Simulation summary

Calculations on neutral hydrogen in an interstitial position (H_i) in Pd3RhTe6 [R3, no. 146] (30-atom cell) with PBEsol yield an electronic DOS in a window of about ±0.4 eV centered on the Fermi energy of 0.522 states/eV per atom.
Calculations on a hafnium-on-zirconium substitution (HfZr) in C2N3Ti3Zr2 [C2/m, no. 12] (16.7% Hf) with PBEsol yield an electronic DOS in a window of about ±0.4 eV centered on the Fermi energy of 0.313 states/eV per atom.
Calculations on neutral zirconium on the hafnium site (ZrHf) in Hf2Se10Sn2Zr [P-1, no. 2] (30-atom cell) with r2SCAN+D3(BJ) yield an electronic DOS in a window of about ±0.4 eV centered on the Fermi energy of 0.197 states/eV per atom.
Calculations on Ir2MgO6 [P42/mnm, no. 136] with HSEsol yield an electronic DOS in a window of about ±0.4 eV centered on the Fermi energy of 0.234 states/eV per atom.